According to r2SCAN meta-GGA, W_Al substitution at the Σ5 (210)[001] STGB in Cu3Au-type Al3Sc (0.89 solute atoms per nm²) (remark: not checked against measurements) has a segregation energy from the same sort of site in bulk Al3Sc (negative if bound) (most stable site) of -0.85 eV.